DFT results

## dissociation of adsorbed HCHO into CH<sub>2</sub>* and O* on Si-terminated CoSi<sub>2</sub>(111)
rev-vdW-DF2 results
remark: this method missed its lab check
energy barrier for the surface reaction from the adsorbed initial state: 0.53 eV
saddle-point energy with respect to the gaseous reactant: -0.69 eV

## bcc Mo(110)/S (7.1 atoms/nm²)/bcc Mo(110) interface, written bottom/top, parallel close-packed rows
LAK + Landauer transport results
remark: the same calculation in r2SCAN missed its lab check on sharp joins of pure metals; an idealized interface
Sharvin-corrected specific resistance: 0.988 fΩ m²
mean electron reflectivity: 52.5 %
Landauer conductance per unit area: 0.5309 ×10¹⁵ S/m²

## tetragonal lead(II) titanate (No. 99), point defect Cu<sub>Ti</sub>
DD-RSH-CAM results
remark: less sure for a partly filled d or f shell; this method missed its lab check
double acceptor level (2-/1-) above E<sub>v</sub>: 0.72 eV
double acceptor level (2-/1-) below E<sub>c</sub>: 3.16 eV
triple acceptor level (3-/2-) above E<sub>v</sub>: 3.35 eV
triple acceptor level (3-/2-) below E<sub>c</sub>: 0.53 eV

## V_Si near the fully strained Si<sub>0.5</sub>Ge<sub>0.5</sub>/Si(001) heterointerface, site with 4 bonded Si neighbours, 2.0 Å into Si from interface 1
HSE06 results
remark: one site in one model; one charge is only metastable; a nearby site is lower; a lower state of another sort isn't counted; this method missed its lab check
E<sub>T</sub>,vert(+2→+1) − E<sub>V</sub>(Si<sub>0.5</sub>Ge<sub>0.5</sub>): -0.31 eV
reorganization energy in the final charge state, q = +2 → +1: 0.11 eV
mass-weighted distortion ΔQ (+2/+1): 3.1 amu^½ Å

## gaseous TaOF2⁺, singlet, cation of: difluorooxotantalum
ωB97X-D3(BJ) results
Ta Hirshfeld charge: 1.48 e
O Hirshfeld charge: -0.24 e
Hirshfeld charge per F atom: -0.12 e

## 180° domain wall on (010) in ferroelectric orthorhombic Pca2_1 ZrO<sub>2</sub> with La substituted for Zr at the wall, defect at (0, 0, 0) of the nonpolar prototype cell, charge state -1, one per 54 Å² of a Pbca-type wall that reverses the tetragonal pattern, keeps polar-layer registry and moves with O crossing the cation plane
LDA on r2SCAN+rVV10 geometries results
remark: not checked against measurements
energy barrier for moving the defect-free domain wall over the same wall area: 0.690 eV

## the gas-phase reaction Sb(NEt2)3 → Sb(NEt2)2 + NEt2
r2SCAN-D4//PBE0-D3(BJ) results
remark: not checked against measurements
enthalpy of bond dissociation at 298 K: 200.1 kJ mol⁻¹

## gaseous ZnMe2(SMe2)⁻, doublet, in loosely held pieces, anion of: (dimethyl sulfide)dimethylzinc
ωB97X-D3(BJ) results
remark: the ion is at best metastable
closest Zn-C distance: 2.029 Å
r(Zn-S): 2.342 Å